Simulation summary

Ba₂CaWO₆ (space group I4/m)
functional: DFT (r2SCAN)
density: 6.66 g/cm^3
signed distance to the hull of all other phases (positive above): -70 meV atom⁻¹
cohesive energy: 6.18 eV per atom